Computed values

1. LaTl2BiSe4 in P2/m: DFT (LDA) calculated electronic band gap 0.46 eV
2. Y2Ge5(100) slab in Pmmn, 5.8 Å film: r2SCAN+rVV10 work function 3.92 eV
3. ZrCu7Al5 in Cm, Zn substituting for Al (Zn_Al) (next to 5 Al, 8 Cu and 1 Zr), 1 in 10: DFT-r2SCAN substitution energy E_sub 0.52 eV
4. Zr6Ti12O in R-3m, neutral Zr vacancy, 38-atom cell: r2SCAN+SOC DOS within ~0.4 eV of E_F 1.098 states/eV per atom
5. Ru3Co3Ni2Al4 in P2/m: DFT-r2SCAN (remark: doubtful) formation energy per atom -0.33 eV/atom
6. W2Al5 in P4/mbm, (100) surface, 18.2 Å film: HISS (remark: doubtful: it includes the strain energy of another functional's geometry) specific surface energy 2.38 J m⁻²
7. chalcopyrite AgGaSe2 in I-42d, Hg substituting for Ag, 1 in 10: r2SCAN+SOC (remark: doubtful: it includes the strain energy of another functional's geometry) substitution energy E_sub 1.01 eV
8. KH in Fm3̄m, rubidium atom occupying a potassium lattice site, 1 in 16: PBE0@PBE calculated largest gap near E_F 5.128 eV, calculated E_LUMO − E_HOMO 5.128 eV